DFT results

DFT-r2SCAN run on tetragonal intermetallic MgAu5Ga [P4/mmm, No. 123] finished: compression modulus = 121 GPa
DFT-r2SCAN run on Ti6RhPt5 [C2/m] finished: compression modulus = 209 GPa
DFT-r2SCAN run on TaMo [Cmmm] finished: compression modulus = 235 GPa
DFT-r2SCAN run on monoclinic intermetallic Fe2Ni2Cu [C2/m, No. 12] finished: compression modulus = 186 GPa